First-principles data

1. TaNb3V4O20 (space group #6): r²SCAN computed direct band gap 2.42 eV
2. La3BiO6 (space group #206): HSE06 computed direct band gap 3.65 eV